Relaxed structures from a DFT study of an adatom of Pd on free-standing monolayer InSe

They can include metastable forms and reference structures, such as a clean host or a free molecule. Learned potentials proposed many of the starting structures, and made any amorphous part.

A slab (In72PdSe72, charge +1, net moment 1 μB), relaxed in HSE06:
145
Lattice="24.2335 0 0 -12.1167 20.9868 0 0 0 21" pbc="T T F"
Se -0.002 2.331 7.73
Se 4.061 2.328 7.691
Se 8.09 2.332 7.691
Se 12.12 2.332 7.693
Se 16.144 2.324 7.686
Se 20.211 2.326 7.707
Se -2.014 5.843 7.704
Se 6.071 5.837 7.685
Se 10.108 5.834 7.693
Se 14.143 5.835 7.698
Se 18.183 5.849 7.699
Se 2.027 5.852 7.691
Se -4.035 9.331 7.713
Se 0.001 9.332 7.707
Se 4.045 9.339 7.691
Se 8.087 9.335 7.693
Se 12.126 9.333 7.699
Se 16.161 9.332 7.707
Se -6.055 12.827 7.709
Se -2.02 12.826 7.707
Se 2.017 12.826 7.699
Se 6.06 12.829 7.693
Se 10.105 12.829 7.698
Se 14.143 12.827 7.707
Se -8.073 16.324 7.713
Se -4.039 16.322 7.707
Se -0.004 16.321 7.702
Se 4.032 16.32 7.696
Se 8.065 16.318 7.686
Se 12.138 16.32 7.698
Se -10.083 19.819 7.704
Se -6.054 19.82 7.707
Se -2.021 19.819 7.699
Se 2.013 19.817 7.696
Se 6.046 19.814 7.687
Se 10.1 19.838 7.707
In -2.018 3.523 8.938
In 2.052 3.517 8.903
In 6.085 3.511 8.942
In 10.105 3.504 8.948
In 14.128 3.505 8.948
In 18.165 3.502 8.889
In 4.064 7.013 8.942
In 8.092 7.004 8.945
In 6.068 10.498 8.948
In 8.079 13.981 8.948
In 6.045 17.48 8.948
In 10.097 17.478 8.888
In -12.094 20.976 8.937
In 4.024 20.981 8.948
In 8.052 20.973 8.934
In 4.056 0.002 8.958
In 8.086 0.005 8.955
In 12.112 0.002 8.951
In -4.035 7.009 8.966
In 0.011 7.01 8.959
In 12.121 7.002 8.952
In 16.151 7.005 8.958
In -6.058 10.5 8.965
In -2.016 10.502 8.965
In 2.028 10.499 8.955
In 10.105 10.494 8.952
In 14.139 10.495 8.961
In -8.072 13.989 8.965
In -4.036 13.993 8.965
In 0.001 13.992 8.959
In 4.038 13.986 8.95
In 12.122 13.982 8.958
In -10.083 17.485 8.966
In -6.049 17.488 8.965
In -2.019 17.489 8.959
In 2.012 17.485 8.955
In 6.101 3.515 11.742
In 10.108 3.506 11.748
In 14.12 3.505 11.75
In 18.088 3.538 11.684
In 2.121 3.558 11.689
In 22.122 3.61 11.74
In 4.076 7.025 11.742
In 8.095 7.006 11.746
In 6.071 10.5 11.748
In 8.076 13.975 11.749
In 10.09 17.392 11.682
In 6.035 17.467 11.748
In 12.168 20.849 11.739
In 7.974 20.927 11.725
In 4.007 20.979 11.748
In 4.061 0.009 11.759
In 8.085 0.006 11.755
In 12.105 0.001 11.75
In -4.042 7.017 11.769
In 0.019 7.011 11.759
In 12.121 7.002 11.753
In 16.148 7.006 11.76
In -6.059 10.5 11.764
In -2.015 10.5 11.765
In 2.028 10.498 11.755
In 10.105 10.493 11.753
In 14.138 10.494 11.762
In -8.072 13.987 11.764
In -4.036 13.993 11.765
In 0 13.991 11.759
In 4.035 13.982 11.75
In 12.122 13.979 11.759
In -10.08 17.474 11.768
In -6.05 17.49 11.764
In -2.02 17.489 11.759
In 2.01 17.484 11.755
Se 4.072 2.349 12.995
Se 8.094 2.337 13.009
Se 12.119 2.332 13.009
Se 16.155 2.332 12.999
Se 6.076 5.84 13.002
Se 10.106 5.834 13.006
Se 14.139 5.83 13.011
Se 18.181 5.814 13.007
Se 2.051 5.851 12.996
Se -4.037 9.333 13.024
Se 0.008 9.33 13.015
Se 4.052 9.34 13.009
Se 8.086 9.333 13.006
Se 12.121 9.33 13.013
Se 16.16 9.328 13.02
Se -6.055 12.827 13.023
Se -2.017 12.827 13.02
Se 2.02 12.823 13.013
Se 6.06 12.828 13.009
Se 10.099 12.828 13.011
Se 14.139 12.828 13.02
Se -8.072 16.321 13.024
Se -4.037 16.325 13.02
Se -0.002 16.322 13.014
Se 4.029 16.311 13.009
Se 8.078 16.324 12.998
Se 12.106 16.336 13.007
Se -6.053 19.826 13.015
Se -2.022 19.823 13.013
Se 2.003 19.819 13.009
Se 6.004 19.79 13.027
Pd 22.489 1.322 13.102
Se 20.1 2.287 13.07
Se -2.01 5.857 13.053
Se -10.069 19.814 13.053
Se 10.009 19.76 13.071
Se 0.278 2.494 13.315
